Simulation summary

Crystal & Symmetry & System & Functional & Remark & Surface energy per unit area [J m⁻²] \\
\hline
CuSbS$_{3}$(0001) surface & #148 & - & r2SCAN+rVV10 & - & 0.18 \\
Sr3In2(AsO4)4 & P21/c & (110) surface & DFT (r2SCAN) & may be polar & 0.81 \\
CsCu5S3 & Pmma & (100) surface & DFT (r2SCAN) & - & 0.33 \\
La$_{3}$Ni$_{3}$Si$_{7}$(111) surface & #38 & spin-paired calculation & DFT (r2SCAN) & - & 1.34 \\
Sr$_{2}$F$_{5}$(0001) surface & #166 & - & r2SCAN+rVV10 & - & 0.36 \\
ScSn$_{6}$Te$_{8}$(01-15) surface & #148 & - & r2SCAN+rVV10 & - & 0.17 \\
Hf$_{4}$ZrC$_{5}$(310) surface & #87 & - & DFT (r2SCAN) & - & 1.84 \\
TaWB$_{2}$(013) surface & #38 & - & DFT (r2SCAN) & - & 3.03 \\
LaNiGa(20-1) surface & #14 & spin-paired calculation & DFT (r2SCAN) & - & 1.09 \\
CaCu$_{3}$S$_{3}$(11-23) surface & #148 & - & DFT (r2SCAN) & - & 0.37 \\
SrSiO$_{3}$(211) surface & #221 & - & DFT (r2SCAN) & - & 0.51 \\
TaNb6In & Pm-3 & (111) surface & DFT (r2SCAN) & - & 2.41 \\